Simulation summary

With HSE06, we obtain for NiSbBO₅ [C2/c] a computed direct band gap of 4.64 eV and a computed band gap in the presence of spin-orbit coupling of 4.62 eV.
Calculations on Ge₃MoF₉ [Cc] with HSE06 yield a computed direct band gap of 4.23 eV.